Computed values

1. reaction Si2* → 2 Si* on Ni-terminated δ-Ni2Si(100) (axes b < a < c): harmonic transition-state theory on optB88-vdW//rev-vdW-DF2 (remark: the same calculation in rev-vdW-DF2 missed its lab check on barriers; the surface itself rearranges; the saddle has no imaginary mode on a rigid slab) log10 of the site-normalized backward rate constant in s⁻¹ at unit coverages, 300 °C 9.9